Computed values

r2SCAN+rVV10 run on isolated slab with 6 metal-atom layers built from bulk ferroelectric Pca21 ZrO2 in the (100) orientation, polar axis c, with 3 H2O taken up on each face per 26 Å² cell (remark: not checked against measurements; the bare film is only metastable; some molecules are loosely bound and turn easily; sensitive to the arrangement of H) finished: Δ(E_vac − E_VBM) relative to the bare film (bulk VBM, mean of the two faces) = -1.23 eV